r²SCAN+rVV10 gives the (3 1 1) face of Ba2Pa2O7 in #227 (remark: may be polar) a surface formation energy of 1.47 J m⁻².
DFT (r2SCAN) gives the (1 1 2) face of Cs2Zn3S4 in #72 a surface formation energy of 0.36 J m⁻².